Computed values

rev-vdW-DF2//r²SCAN+rVV10 run on amorphous Ta2O5 with 4.7 OH per nm², reaction HfCp2Me2 → Hf(C5H5)2Me* + Me* (HfCp2Me2 = bis(cyclopentadienyl)dimethylhafnium), 1.27 nm² cell (remark: r2SCAN+rVV10 missed its lab check on barriers; one patch of a glass that a learned potential made; the slab has a lower form) finished: reaction barrier from the adsorbed state = 0.72 eV, E_TS relative to the separated reactants = -0.43 eV
HSE06-D3(BJ)//r²SCAN+rVV10 run on Si(001)-(2×1) with spectator H adatoms and a single As atom buried directly below the reaction site, reaction Cl* + H* → HCl(g) (recombinative desorption) at the two atoms of one dimer (Si-Cl and Si-H), periodic surface cell, 2.36 nm² (remark: r2SCAN+rVV10 missed its lab check on barriers; its electronic state is in doubt) finished: activation energy barrier (E_a) = 2.11 eV, overall kinetic barrier for reaction and desorption (largest cumulative climb between any state and a later one) = 2.11 eV
rev-vdW-DF2 on r²SCAN+rVV10 geometries run on amorphous SiOCN network in which 11% of the atoms are hydrogen (simulation cell Si₄₀O₄₀N₁₈C₁₀H₁₄), reaction Si-C + H2 → Si-H + H-C of one molecule with one Si-C bond, reaction at the bond whose TS lies lowest of those examined (remark: barely checked against measurements; the glass is a bond-switching model; probably about 0.2 eV too low, to judge by coupled cluster on molecules) finished: reaction barrier measured from the molecule's most stable state beside the bond = 1.95 eV
HSE06-D3(BJ)//r²SCAN+rVV10 run on amorphous Al₂O₃ with 7.2×10¹⁴ OH/cm², reaction OH* + phenol → OPh* + H2O, simulation cell cross-section 1.11 nm² (remark: r2SCAN+rVV10 missed its lab check on barriers; includes a surface proton's move; one patch of a glass that a learned potential made; the slab has a lower form) finished: reaction barrier from the adsorbed state = 0.97 eV
RPBE//r²SCAN+rVV10 run on Si0.5Ge0.5(100), with OH on each dimer's Si and H on its Ge, on alternate sides of the row, etch step (*Ge)2(*GeH)Si(OH) + HF(g) + H2O(g) → (*Ge)2(*GeH)SiF + H2O(g) + H2O(g) (HF replacing OH, with H2O as the proton's relay), at the Si that starts bonded to O at 1.66, Ge at 2.39, Ge at 2.39 and Ge at 2.46 Å, whose 1.66 Å bond breaks, 1.22 nm² cell (remark: r2SCAN+rVV10 missed its lab check on barriers; one random arrangement of the alloy; the saddle covers only part of the step) finished: activation energy E_a with respect to the adsorbed reactant state = 0.84 eV, TS energy relative to isolated reactants = 0.25 eV, activation energy of the reverse reaction starting from the adsorbed products = 0.71 eV, overall barrier height (greatest energy of any state above any preceding one, desorption steps included) = 0.84 eV
rev-vdW-DF2//r²SCAN+rVV10 run on Ge(001)-(2×1) with all other surface sites capped by Cl, reaction Si2H6(g) → Si2H5* + H* (dissociative adsorption) at the two atoms of one dimer (bare Ge and bare Ge), periodic surface cell, 2.56 nm² (remark: r2SCAN+rVV10 missed its lab check on barriers) finished: energy barrier measured from the adsorbed state = 0.87 eV, E_TS relative to separated reactants = 0.01 eV, reverse activation energy = 1.40 eV, maximum uphill energy along the reaction pathway, from any state to any later one = 0.87 eV
HSE06-D3(BJ)//r²SCAN+rVV10 run on H-covered InP(001)-2×2, reaction Si2H6(g) + H* → SiH3* + SiH4(g) (exchange with a surface group; the molecule's Si atom bonds to the surface group's H atom, and the rest of the molecule stays on the surface) at a surface P atom, one H on each dimer, 1.39 nm² cell (remark: not checked against measurements) finished: reaction barrier with respect to the adsorbed initial state = 1.90 eV, TS energy relative to isolated reactants = 1.24 eV, reverse barrier height measured from the adsorbed product state = 1.40 eV, overall kinetic barrier (largest E_later − E_earlier over all pairs of states, counting desorption) = 1.90 eV
HSE06-D3(BJ)//r²SCAN+rVV10 run on H-covered 4H-SiC(000-1), reaction AlCH3(g) + H* → AlH(CH3)* (insertion in a surface bond) at a surface C atom, 0.98 nm² cell (remark: not checked against measurements) finished: energy barrier measured from the adsorbed state = 1.87 eV, E_TS relative to separated reactants = 1.43 eV, reverse activation energy = 3.31 eV, maximum uphill energy along the reaction pathway, from any state to any later one = 1.87 eV
rev-vdW-DF2//r²SCAN+rVV10 run on a-Si₃N₄ surface bearing 4.3 NH₂ groups and 4.3 NH groups per nm², reaction N-H* + Ru(PhEt)(Et-chd) → N-Ru(Et-chd)(PhEt·H)* (Ru(PhEt)(Et-chd) = (1-ethyl-1,4-cyclohexadiene)(ethylbenzene)ruthenium) at a full inhibitor layer of acetic acid (bound by AcOH + NH2* → C2H3O2* + NH3; 4.3 per nm²), less one molecule per cell,, simulation cell cross-section 1.16 nm² (remark: not checked against measurements; a spectator ligand has slipped on or left its metal; an unconfirmed saddle; crowded by its periodic images; its edge-sharing tetrahedra may be unusually reactive; one patch of a glass that a learned potential made; the slab has a lower form) finished: reaction barrier from the adsorbed state = 2.71 eV
optB88-vdW//r²SCAN+rVV10 run on methylated a-SiO₂ (SiOCH model) with 2.8 Si-CH₃ and 1.4 OH per nm², reaction O-H* + SiH3(NSi2H6) → O-SiH3* + disilazane, simulation cell cross-section 1.45 nm² (remark: r2SCAN+rVV10 missed its lab check on barriers; one patch of a glass that a learned potential made; the slab may have a lower form) finished: reaction barrier from the adsorbed state = 0.99 eV, E_TS relative to the separated reactants = 0.21 eV
ωB97M-V//r²SCAN+rVV10 run on Si(100)-(2×1) with H-Si-Si-H surface dimers (one H per dimer atom), reaction Si-H* + SiMe3(NMe2) → Si-NMe2* + SiHMe3 (SiMe3(NMe2) = (dimethylamino)trimethylsilane), simulation cell cross-section 1.18 nm² (remark: r2SCAN+rVV10 missed its lab check on barriers) finished: reaction barrier from the adsorbed state = 1.43 eV, E_TS relative to the separated reactants = 0.91 eV
optB88-vdW//r²SCAN+rVV10 run on bare TiN(100) surface, reaction C6H9* + H2O → hexyne + OH* at a full inhibitor layer of 3-hexyne (bound by hexyne → C6H9* + ½ H2; 2.8 per nm²), simulation cell cross-section 1.78 nm² (remark: r2SCAN+rVV10 missed its lab check on layers' densities and losses) finished: reaction barrier from the adsorbed state = 0.55 eV, E_TS relative to the separated reactants = -0.49 eV, ΔE, separated reactants → adsorbed products = -1.41 eV, reaction energy between isolated reactants and isolated products = -0.10 eV, by-product desorption energy = 1.31 eV